First-principles data

NiCo (P-3m1), (10-11) surface plane, 6.2 Å thick film / DFT-r2SCAN / density of states within about 0.2 eV of the Fermi energy: 1.102 states/eV per atom / spin polarization near the Fermi level: -75.35 % / highest spin magnetic moment among all atomic sites: 2.058 Bohr magnetons
CuNiYLa (Amm2) / DFT (LDA) / density of states within about 0.2 eV of the Fermi energy: 0.848 states/eV per atom
WTiGe4 (F222) / DFT-r2SCAN / density of states within about 0.2 eV of the Fermi energy: 0.361 states/eV per atom
ordered W0.5Mo0.5GeSi (P4/mmm) / r2SCAN+SOC / density of states within about 0.2 eV of the Fermi energy: 0.099 states/eV per atom
MoTi (Pmmn), (010) surface plane, 8.9 Å thick film / DFT-HSE06 / density of states within about 0.2 eV of the Fermi energy: 0.694 states/eV per atom
AuMoV2 (P4/mmm), (110) surface plane, 8.8 Å thick film / DFT-r2SCAN / density of states within about 0.2 eV of the Fermi energy: 1.068 states/eV per atom
Pt5Mo (P-62m), (10-10) surface plane, 16.6 Å thick film / DFT-HSE06 / density of states within about 0.2 eV of the Fermi energy: 0.835 states/eV per atom
AlPd6La2, (10-10) thin film, ~10 Å thick, indexed on the ordered crystal's axes, outermost La replaced by Y / DFT-r2SCAN / density of states within about 0.2 eV of the Fermi energy: 0.392 states/eV per atom